Calculations on a free-standing (001) nanofilm (thickness 0.84 nm) of nickel monosilicide (Pnma) (12 atomic layers, both faces Si-terminated and cut 0.59 Å above the next Ni layer, with 5.9 Cl atoms/nm² adsorbed in an ordered layer on the top face, 300 K, current along [100]) with PBEsol on rescaled r2SCAN geometries (remark: not checked against measurements; for the clean film: a slightly lower magnetic state may exist) yield a ballistic conductance normalized to the clean-film value in the same crystallographic direction of 0.810.

Calculations on a t-Hf₀.₅Zr₀.₅O₂ (001) slab in vacuum (P42/nmc, 6 cation layers) (indexed on a 3.6 × 3.6 × 5.2 Å cell, Hf and Zr in alternate planes, at -3% biaxial strain, bare) with one-shot HSE06 on r2SCAN+rVV10 orbitals and geometries (remark: this method missed its lab check; the k-mesh can miss a band edge) yield an ionization energy (IE) from the bulk VBM to the mean vacuum level of the two faces of 8.91 eV.

With r2SCAN+rVV10//rev-vdW-DF2, we obtain for Ir(CH₂CHCH₂)(CO)₃(ad) + H(ad) → Ir(CO)₃(ad) + CH₃CHCH₂(ad) on IrSi(011) (Si termination, b < a < c) (remark: the same calculation in rev-vdW-DF2 missed its lab check; a much lower path may exist; DFT didn't follow the whole path) an activation barrier with respect to the separately adsorbed reactants of 1.98 eV.

Calculations on a t-HfO₂ (112) slab in vacuum (P42/nmc, 8 cation layers) (indexed on a 3.6 × 3.6 × 5.2 Å cell, with 3 H2O taken up on each face per 36 Å² cell) with r2SCAN+rVV10 (remark: not checked against measurements; it may have no barrier to the lower form; only metastable) yield a cation-plane spacing d(1–2), numbered from the outermost plane, mean of top and bottom of 1.661 Å, a cation-plane spacing d(2–3), numbered from the outermost plane, mean of top and bottom of 1.945 Å, a cation-plane spacing d(3–4), numbered from the outermost plane, mean of top and bottom of 1.772 Å and a cation-plane spacing d(4–5), numbered from the outermost plane, mean of top and bottom of 1.861 Å.

With HSE06-D3(BJ)//r2SCAN+rVV10, we obtain for the etch step (*N)2SiF2 + H2O(g) → (*N)SiF2(OH) + *NH (H2O breaking the Si-N back bond; once the site has reacted with 1 HF; the site also has a dative bond to *NH) on amorphous Si3N4 with 4.3 NH2 and 4.3 NH per nm² (at the Si that starts bonded to F at 1.64, F at 1.68, N at 1.86, N at 1.96 and N at 1.97 Å, whose 1.96 Å bond breaks, 1.16 nm² cell) (remark: not checked against measurements; its edge-sharing tetrahedra may be unusually reactive; one patch of a glass that a learned potential made; one site of one small amorphous model; other bonds change too; the surface is metastable, as it has a lower form) a reaction energy from separated reactants to product of -1.51 eV.

With PBEsol (partly with r2SCAN force constants) + T-matrix and Boltzmann transport, we obtain for Ni_Si in β-carborundum (charge -1, 3 unpaired electrons, no free-carrier scattering, 1e20 defects/cm³) (remark: the same calculation in r2SCAN missed its lab check on dopants that give free carriers; the defect's scattering is probably a little low; leaves out scattering by the defect's spin or reorientation; may not be converged in the phonon mesh; from a small supercell, whose images affect the defect strongly) a thermal conductivity (lattice part, 200 K) of 359 W/(m K), a thermal conductivity (lattice part, 400 K) of 177 W/(m K) and a thermal conductivity (lattice part, 600 K) of 122 W/(m K).

Calculations on Ru(CH3C(O)CC(CH3)O)(acac)(CO)2 adsorbed on Ru/Si-terminated CsCl-type RuSi(110) (acac: acetylacetonate) with RPBE//rev-vdW-DF2 (remark: the same calculation in rev-vdW-DF2 missed its lab check) yield a formation energy ΔEf with respect to solid ruthenium and gaseous CH₄, H₂O and H₂ of 18.04 eV.

Calculations on Co(CO)₃ adsorbed on the Co (0001) facet with rev-vdW-DF2 (remark: a ligand is bound by another atom than usual) yield a sum of net atomic Bader charges over the adsorbate of -1.05 e, a ΔΦ_ads at an area of 0.85 nm² per adsorbate of 0.43 eV and a maximum harmonic vibrational wavenumber of the adsorbate of 1790 cm⁻¹.

With harmonic transition-state theory on RPBE//rev-vdW-DF2, we obtain for the surface reaction TaCl₅(ads) + SiH₃(ads) → TaCl₄(ads) + SiH₃Cl(ads) on Si-terminated TaSi₂(10-12) (remark: the barrier may be far too high, as the path may not begin at the reactant's lowest pose; further bonds break past the saddle) a lg(kf/s⁻¹) at 200 °C, site-normalised, unit coverages of 1.0, a lg(kf/s⁻¹) at 300 °C, site-normalised, unit coverages of 3.1, a lg(kf/s⁻¹) at 400 °C, site-normalised, unit coverages of 4.6 and a base-10 logarithm of the per-site reverse rate constant in s⁻¹ at 300 °C and unit coverages of 2.0.

Calculations on a Si dangling bond (backed by three Si, a centre of the Pb family) with added S near the interface of Si₄O₅N₂ on Si(001) (0.9 Å into the Si from interface 1) with HSE (remark: one site in one model; the site was built around H, so may be tight; a lower structure may be missing; the passivant also bonds to other atoms; a nearby site is lower; a lower state of another sort isn't counted; not checked against measurements) yield a binding energy Eb referenced to an isolated S atom, positive for a bound state, with the defect charge unchanged at 0 of 2.43 eV.

Calculations on the etch step Cl2(g) → Cl (held as an anion, near the surface but with no covalent bond to it) + Cl (on a further Si and a further Si), with the surface's Si-Si parted (the first reaction of Cl2 near the Si-Si back bond of (*Si)2SiCl2; once the site has reacted with 1 HCl) on dimer-reconstructed Si(100)-(2×1) surface with each dimer atom capped by one H (1.18 nm² cell) with rev-vdW-DF2//r2SCAN+rVV10 (remark: not checked against measurements) yield an adsorption energy of the reactant in the initial state, negative when bound of -0.29 eV and a reaction energy from the separated reactants to the product of -1.29 eV.

Calculations on the gas-phase reaction GaCl(NH2)2 → GaCl(NH2) + NH2 with a collision-limit estimate on CCSD(T)//PBE0-D3(BJ) (remark: not checked against measurements) yield a log₁₀ of the upper-bound high-pressure-limit rate coefficient in s⁻¹ at 200 °C of -22.8, a log₁₀ of the upper-bound high-pressure-limit rate coefficient in s⁻¹ at 300 °C of -15.7 and a log₁₀ of the upper-bound high-pressure-limit rate coefficient in s⁻¹ at 400 °C of -10.7.